Simulation summary

r²SCAN+D4 predicts that hexagonal Hg3SeTe2 [P63mc] has an atomic volume of 33.2 Å3/atom.
MACE-MPA-0 (machine-learned potential) predicts that orthorhombic sodium lithium selenide NaLi2Se9 [Imm2] has an atomic volume of 25.9 Å3/atom.